Calculated properties

Formula & Symmetry & Case & Method & Remark & Result \\
\hline
MgO & Fm-3m & interstitial Fe, charge +3, 5 unpaired electrons & DFT-PBEsol & - & isotropic on-site force constant of Fe 29.8 eV/Å² \\
cubic diamond (C) & - & substitutional Y, neutral charge state with 1 unpaired electron & HSE06 (partly with r2SCAN force constants) + T-matrix & not checked against measurements; leaves out scattering by the defect's spin or reorientation; from a small supercell, whose images affect the defect strongly; rough, as an atom is too loosely held to be harmonic & minimum resonant phonon-scattering frequency, sharp or broad, from the phase shifts δ(ω) 1.5 THz \\
amorphous Al2O3 with 7.2 OH per nm² & - & F atom (bonded to Al of the surface) of reacted SF4 (split into F2OS (with O from the slab, with no bond to the surface), HF (with H from the slab, with no bond to the surface) and F (on Al)), coverage 0.90 per nm² & r2SCAN ΔSCF on r2SCAN+rVV10 geometries & not checked against measurements; one small patch, and a learned potential made the glass; the surface is metastable, as it has a lower form; other products may be lower & ΔBE F 1s vs. gaseous SF$_4$ reference averaged over 4 F atoms bonded to S -3.92 eV; initial-state effect on the fluorine 1s binding-energy shift with respect to F bound to S in gas-phase SF$_4$, an average over 4 such atoms -3.25 eV; final-state (screening) contribution to the F 1s binding-energy shift relative to F bonded to S in gaseous SF$_4$, averaged over 4 such atoms -0.67 eV \\
a 3-atom Ag cluster on hydroxylated monoclinic HfO2(-111), with 2.3 terminal OH and 2.3 bridging OH per nm² & - & lowest form found, unreacted with the surface & DFT-PBEsol & the same calculation in r2SCAN+rVV10 missed its lab check & island binding energy per atom with respect to well-separated adatoms (> 0 if bound) 0.96 eV; ΔE for detaching one adatom to infinite separation on the surface 0.86 eV; E/atom above the bulk metal 1.48 eV; E$_b$/n relative to isolated gas-phase atoms (positive = bound) 1.61 eV \\